{"compound": "gas-phase dissociative ionization e⁻ + ZnMe(OiPr) → Zn(OiPr)⁺ + CH3 + 2 e⁻", "method": "CCSD(T)//ωB97X-D3(BJ)", "remark": "not checked against measurements", "thermodynamic threshold energy at 0 K [eV]": 11.29}
{"compound": "H-free a-SiO_xC_y with 9 at.% C (cell composition Si₄₂C₁₀O₆₄)", "system": "reaction Si-C + H2O → Si-OH + H-C of one molecule with one Si-C bond, r(Si–C) = 1.94 Å, one bond selected for low ETS, attacked Si CN = 3 (O) + 1 (C), leaving C CN = 4 (Si), θ(Si–C–Si) = 106°/110°/114° to this bond", "method": "PBE0-D3(BJ) on r2SCAN+rVV10 geometries", "remark": "not checked against measurements; the glass is a bond-switching model", "pre-reaction complex (PRC) formation energy from the free gas molecule and the empty glass host [eV]": -0.50}